Computed values

Crystal; Symmetry; System; Theory; Remark; Result
monoclinic KHoW; -; (110) surface, O-terminated, with 2 O beneath; r²SCAN; -; surface energy 0.73 J/m²
Mg2SiO4; Cmc21; O vacancy, site 4a at 0 0.29 0.64; HSE; further charges may be stable; "transition level above valence band (+2/+1) 3.77 eV; transition level below conduction band (+2/+1) 2.97 eV; transition level above valence band (+1/0) 3.94 eV; transition level below conduction band (+1/0) 2.80 eV"
GaFe4; I4/m; (110) surface, terminated by a half layer of Ga, with Fe beneath; r²SCAN; -; tensile surface stress averaged over directions 6.4 N/m
GaTi2N MAX phase; -; (10-11) surface, terminated by a half layer of N, with Ga beneath; r²SCAN; -; tensile surface stress averaged over directions 1.3 N/m
Sc2SeS2; Immm; Se self-interstitial (Se_{i}); r2SCAN with HSE06 band edges; further charges may be stable; emission width at 300 K (electron capture at charge +3) 0.36 eV
B-Nb2O5; C2/c; W on Nb's site; HSE; further charges may be stable; "transition level above valence band (+1/0) 3.53 eV; transition level below conduction band (+1/0) 0.57 eV"
VMn; Pm-3m; (111) surface, ending in V over Mn; r²SCAN; -; work function 3.42 eV
MnCuTeO6; P42nm; -; r²SCAN; -; states at Fermi level with spin-orbit coupling 0.16 per eV per atom
ordered ZnTe0.8S0.2; Imm2; vacant Te site (VTe), 4d (0, 0.3, 0.29), growth limit minimizing the defect's ΔH_f; r2SCAN+rVV10 with HSE06 band edges; -; "formation energy with Fermi level at valence band top (charge +2) 0.93 eV; formation energy with Fermi level at valence band top (charge +1) 1.98 eV; formation energy with Fermi level at valence band top (charge 0) 1.97 eV; formation energy with Fermi level at valence band top (charge -1) 3.60 eV; formation energy with Fermi level at valence band top (charge -2) 4.87 eV; formation energy with Fermi level at valence band top (charge -3) 7.34 eV"
wurtzite zinc telluride; -; (11-20) surface, ZnTe-terminated, with ZnTe beneath; r2SCAN+rVV10; -; "outer atoms move out from slab middle (Zn) -0.54 Å; outer atoms move out from slab middle (Te) 0.18 Å"
Sr7Zr(BO3)6; R-3; interstitial O; r2SCAN with HSE06 band edges; further charges may be stable; "transition level above valence band (0/-1) 2.18 eV; transition level below conduction band (0/-1) 3.68 eV; transition level above valence band (-1/-2) 2.68 eV; transition level below conduction band (-1/-2) 3.18 eV"
RbCON4H; P-1; (001) surface, terminated by 2 N, with RbN beneath; r²SCAN; -; tensile surface stress averaged over directions 0.1 N/m
Ni2NbSn; Fm-3m; (110) surface, ending in Ni2NbSn over Ni2NbSn; r²SCAN; -; "outer atoms move out from slab middle (Ni) -0.21 Å; outer atoms move out from slab middle (Nb) -0.07 Å; outer atoms move out from slab middle (Sn) 0.33 Å"
NbLi4KO5; P-1; vacant Li site (VLi), most favourable growth environment for this defect, position 2i, (x, y, z) = (0.16, -0.0, 0.38); r2SCAN with HSE06 band edges; further charges may be stable; formation energy with Fermi level in mid gap 0.04 eV
Nb3MnO6; C2/m; (10-1) surface, terminated by 4 O, with a half layer of Mn and Nb beneath; r²SCAN; -; moment within spheres of topmost atoms (Mn) 4.09 μB
InZnCaSr; F-43m; (111) surface, Sr-terminated, with In beneath and, on the other side, Zn-terminated, with Ca beneath; r²SCAN; -; "mean surface energy 0.61 J/m²; mean tensile surface stress averaged over directions 1.0 N/m"